Q: What does PET-OMAD-S (machine-learned potential) give for tetragonal B5PN2Sb2 (space group I-4m2, no. 119)?
A: The E_f is 0.3 eV per atom.